First-principles data

tetragonal ZrNi5As (P4/mmm) by vdW-DF-cx => density of states within about 0.4 eV of the Fermi level 0.435 states/eV per atom
tetragonal Ba3AlO5 (I4/mcm), substitutional lead impurity at the aluminum site, on 1 of 8 sublattice sites by vdW-DF2 => density of states within about 0.4 eV of the Fermi level 0.880 states/eV per atom
orthorhombic HfWSi (Pnma), neutral hafnium vacancy defect, 24-atom simulation cell by rev-vdW-DF2 => density of states within about 0.4 eV of the Fermi level 0.338 states/eV per atom
VMoNi14 (Imm2) by HSE06 => density of states within about 0.4 eV of the Fermi level 0.644 states/eV per atom, energy of mixing from VNi7 and MoNi7 in the P-6m2 structure -3.213 meV/atom
trigonal Y3PdZn3Si2 (P31m), neutral zinc antisite on the silicon site, 27-atom simulation cell by HSE06 => density of states within about 0.4 eV of the Fermi level 0.359 states/eV per atom
tetragonal BaFeRhP2 (I-4m2), neutral iron antisite on the rhodium site, 25-atom simulation cell by r2SCAN+rVV10 => density of states within about 0.4 eV of the Fermi level 0.407 states/eV per atom
tetragonal Sr2Pd3AlSi4 (P-4m2) by HSEsol => density of states within about 0.4 eV of the Fermi level 0.306 states/eV per atom
cubic MgCr5Se8 (F-43m) by PBEsol (remark: doubtful: the average over energy may be far from the value at the Fermi level itself, and can even change the other way) => density of states within about 0.4 eV of the Fermi level 0.304 states/eV per atom
NbW3S3Se5 (Pm), P substituting for S (site 2 of 3), 1 in 6 by r2SCAN+SOC => density of states within about 0.4 eV of the Fermi level 0.340 states/eV per atom
NbTa4Mo (P-1) by OFR2 => density of states within about 0.4 eV of the Fermi level 1.060 states/eV per atom
orthorhombic ordered Sn0.3Si0.7 (Imm2) by r2SCAN+SOC => density of states within about 0.4 eV of the Fermi level 0.084 states/eV per atom
hexagonal Y2Pt3Al (P63/mmc), substitutional germanium impurity at the aluminum site, x_Ge = 25% by r2SCAN => density of states within about 0.4 eV of the Fermi level 0.433 states/eV per atom
tetragonal Cu2ZnAlTe4 (I-42m), neutral aluminum vacancy defect, 32-atom simulation cell by HISS => density of states within about 0.4 eV of the Fermi level 0.441 states/eV per atom
TiNbCN (P-6m2) by HSE06 => density of states within about 0.4 eV of the Fermi level 0.394 states/eV per atom
rhombohedral BaSrPdAl (R3m), neutral aluminum antisite on the palladium site, 28-atom simulation cell by EV93 => density of states within about 0.4 eV of the Fermi level 0.903 states/eV per atom
tetragonal HfIr5Al4 (P4/mmm), substitutional silver impurity at the iridium site (13-fold site), on 1 of 20 sublattice sites by HSE06 => density of states within about 0.4 eV of the Fermi level 0.146 states/eV per atom
rhombohedral ScRu2RhGa4 (R-3m), substitutional indium impurity at the gallium site (next to 6 Ga, 1 Rh, 4 Ru and 3 Sc), on 1 of 16 sublattice sites by rev-vdW-DF2 => density of states within about 0.4 eV of the Fermi level 0.402 states/eV per atom
CrP (P-6m2), S substituting for P, 5.56% S by PBEsol => density of states within about 0.4 eV of the Fermi level 0.568 states/eV per atom
rutile-type RuO2, substitutional zirconium impurity at the ruthenium site, x_Zr = 12.5% by PBEsol => density of states within about 0.4 eV of the Fermi level 0.639 states/eV per atom
C11b Cr2Al (I4/mmm), substitutional zirconium impurity at the aluminum site, on 1 of 9 sublattice sites by r2SCAN => density of states within about 0.4 eV of the Fermi level 0.721 states/eV per atom
tetragonal Fe5PtPd4 (P4/mmm), substitutional lithium impurity at the palladium site (site 1 of 2), x_Li = 25% by LDA => density of states within about 0.4 eV of the Fermi level 0.904 states/eV per atom, spin polarisation near the Fermi level -47.12 %, net spin moment of the cell 14.73 μB, largest spin moment on one atom 2.762 μB
orthorhombic PdAu5In2 (Pbam) by LDA => density of states within about 0.4 eV of the Fermi level 0.366 states/eV per atom
rhombohedral MgCu5 (R32) by r2SCAN+D4 => density of states within about 0.4 eV of the Fermi level 0.296 states/eV per atom
TaMoTe4, substitutional iodine impurity at the tellurium site (site 2 of 4) in a sheet, on 1 of 24 sublattice sites by r2SCAN => density of states within about 0.4 eV of the Fermi level 0.386 states/eV per atom
rhombohedral Ca3Ni8In (R3m), neutral nickel vacancy defect (site 3 of 4), 36-atom simulation cell by rMS-RPBEl => density of states within about 0.4 eV of the Fermi level 0.840 states/eV per atom
Sr2TiRuO6 (Fm-3m), neutral Ru vacancy, 40-atom cell by LDA => density of states within about 0.4 eV of the Fermi level 0.431 states/eV per atom, spin polarisation near the Fermi level 15.06 %, net spin moment of the cell 4.211 μB, largest spin moment on one atom 0.826 μB
trigonal ordered In1.5Ga1.5N2As (P3m1), substitutional silicon impurity at the gallium site (site 2 of 3), on 1 of 9 sublattice sites by PBEsol => density of states within about 0.4 eV of the Fermi level 0.162 states/eV per atom
Cu3Au-type NbIr3 by HSEsol => density of states within about 0.4 eV of the Fermi level 0.247 states/eV per atom
Al8Ge (I4/mmm), neutral Al vacancy (next to 10 Al and 2 Ge), 27-atom cell by SCAN+rVV10 => density of states within about 0.4 eV of the Fermi level 0.405 states/eV per atom
tetragonal ZnNi2Se4 (I41/amd), substitutional aluminum impurity at the zinc site, on 1 of 4 sublattice sites by HSE12 => density of states within about 0.4 eV of the Fermi level 0.427 states/eV per atom
La2PtAl6Si4 (R-3m) by r2SCAN => density of states within about 0.4 eV of the Fermi level 0.266 states/eV per atom
orthorhombic In5Al (Cmmm) by PBEsol (remark: doubtful) => density of states within about 0.4 eV of the Fermi level 0.471 states/eV per atom